Calculated properties

Cu (No. 225), Zr-H pair (Zr on Cu's site and interstitial H), 108-site supercell, pair separation 4.07 Å, 1 common host neighbor, H coordinated by 6 Cu / r2SCAN / nearest H–Cu separation: 1.79 Å